Computed values

compound & symmetry & system & method & electron work function [eV] \\
\hline
zirconium nitride (Zr4N5) & C2/m, No. 12 & (101) face & PBEsol & 3.17 \\
cobalt osmium germanide (Co2OsGe4) & I41/a, No. 88 & (103) face, no spin & r2SCAN & 4.75 \\
tin bismuth antimonide (SnBi2Sb2) & P-3m1, No. 164 & (01-15) face & r2SCAN & 4.22 \\
scandium sulfide (ScS) & P63/mmc, No. 194 & (10-12) face & r2SCAN & 2.99 \\
(111)-oriented Co3Ge4Si3 surface & Im-3m, No. 229 & no spin & r2SCAN & 4.45 \\
BaPt3Zn2 & Cmcm & (110) surface & r²SCAN+rVV10 & 3.45 \\
Co7Ge & Fm-3m & (110) surface & r2SCAN & 4.54 \\
MnBeB3 & P2/m & (111) surface, no spin & PBEsol & 4.51 \\
Nb-Ni compound Nb2Ni & I4/mcm, No. 140 & (332) face, no spin & r2SCAN & 4.18 \\
Pd-Cu-Sn compound Pd2CuSn & P4/mmm, No. 123 & (112) face & r2SCAN & 4.53 \\
sodium gallium tin phosphide (NaGa3SnP4) & P3m1, No. 156 & (11-20) face & r2SCAN & 4.61 \\
Sc4Co2Cd2In3 & P2/m & (001) surface & r2SCAN & 3.85 \\